First-principles data

hexagonal close-packed Mg, -3.6% uniaxial strain along [11-20], other dimensions held; PBEsol; e-ph coupling constant: 0.223; mean free path le of conduction electrons at 300 K: 28.02 nm [measured: unstrained Mg (hcp, P63/mmc): electron–phonon coupling constant = 0.29 (tunnelling, proximity tunnel effect)]
cubic Co3NiSi8 (Pm-3m), +4.5% biaxial strain in the (110) plane; PBEsol; e-ph coupling constant: 0.448; mean free path le of conduction electrons at 300 K: 8.928 nm
orthorhombic TaZrCN (Pmm2), on the lattice of HfZrCN; PBEsol; e-ph coupling constant: 0.319; mean free path le of conduction electrons at 300 K: 9.878 nm
AgAl3 (P2/c); PBEsol; e-ph coupling constant: 0.459; mean free path le of conduction electrons at 300 K: 12.28 nm
cubic TaNiSi (F-43m), at 20 GPa; PBEsol (remark: doubtful: two programs disagree under PBEsol); e-ph coupling constant: 1.108
cubic NbRu2Al (Fm-3m); PBEsol (remark: doubtful); e-ph coupling constant: 0.066; mean free path le of conduction electrons at 300 K: 33.24 nm
Y2Rh2In (Immm); r2SCAN; e-ph coupling constant: 0.498; mean free path le of conduction electrons at 300 K: 5.159 nm
cubic Zr6AuSn (Pm-3); r2SCAN; e-ph coupling constant: 0.199; mean free path le of conduction electrons at 300 K: 7.897 nm
cubic TaPdCu4 (F-43m); r2SCAN; e-ph coupling constant: 0.555; mean free path le of conduction electrons at 300 K: 2.816 nm
orthorhombic NbMo2Si6 (C222); r2SCAN; e-ph coupling constant: 0.278; mean free path le of conduction electrons at 300 K: 7.223 nm
Ba3Y (Fm-3m); PBEsol; e-ph coupling constant: 0.396; mean free path le of conduction electrons at 300 K: 4.533 nm
orthorhombic Ti3Sn (Cmcm); r2SCAN; e-ph coupling constant: 0.473; mean free path le of conduction electrons at 300 K: 2.383 nm
Mo3Sn (Pm-3n), on the lattice of Mo3Al; PBEsol; e-ph coupling constant: 0.379; mean free path le of conduction electrons at 300 K: 7.637 nm
orthorhombic WNbSiN (Pmm2); r2SCAN; e-ph coupling constant: 0.653; mean free path le of conduction electrons at 300 K: 5.949 nm
cubic ZrNi4Sn (F-43m); r2SCAN; e-ph coupling constant: 0.429; mean free path le of conduction electrons at 300 K: 4.386 nm
cubic YZrZn2 (Fm-3m); r2SCAN; e-ph coupling constant: 0.463; mean free path le of conduction electrons at 300 K: 2.586 nm